formula & space group & case & method & remark & density of states within about 0.4 eV of the Fermi energy [states/eV per atom] \\
\hline
AlSb2Y6 & P-62m & neutral missing Y atom (VY) (11-fold site), supercell of 27 atoms & r²SCAN & - & 1.145 \\
CuIn7La2 & P4mm & - & HSE & - & 0.316 \\
AgAu3 & Cmmm & neutral interstitial Ag (Ag_i), supercell of 32 atoms & SCAN+rVV10 & - & 0.255 \\
Cs2F6NaW & Fm-3m & neutral missing Cs atom (VCs), supercell of 30 atoms & r²SCAN & doubtful: the average over energy may be far from the value at the Fermi level itself, and can even change the other way & 0.866 \\